compound, system, method, remark, result
gas-phase dissociative attachment (e + AlH(NCO) → NCO + AlH⁻), -, ωB97M-V//ωB97X-D3(BJ), not checked against measurements, minimum energy thermochemically required for the reaction at 0 K 3.59 eV
SiCl3(ads) → SiCl2(ads) + Cl(ads) on the Ir(111) surface, -, r2SCAN+rVV10//rev-vdW-DF2, the same calculation in rev-vdW-DF2 missed its lab check, activation energy from the adsorbed reactant 0.32 eV
hydrogen-terminated silicon (100)-(2×1) with singly capped dimer atoms and 1.7 × 10¹⁴ cm⁻² of bromine in place of hydrogen, "recoil ejection of Br from the surface, 1.18 nm² slab at 0 K, outermost Br with 1 bond to substrate Si, launched at 4.947 eV along the outward normal, single run", r2SCAN molecular dynamics, -, ΔPE at 16.19 fs 0.75 eV; ΔPE at 33.79 fs 1.70 eV; ΔPE at 53.59 fs 2.62 eV; ΔPE at 77.79 fs 3.41 eV; ΔPE at 110.79 fs 3.79 eV
clean Si(001)-2×1, "neutral Al atom on Si's site, 2.36 nm² cell", r2SCAN+rVV10, this method missed its lab check; includes a rearrangement of the surface; may include the trapping of the dopant's carrier, "E_seg, 9th → 3rd layer, under a dimer row (negative if favorable) -0.90 eV; segregation energy to the 4th atomic layer from the 9th, under a dimer row (negative = energetically favored) -0.42 eV"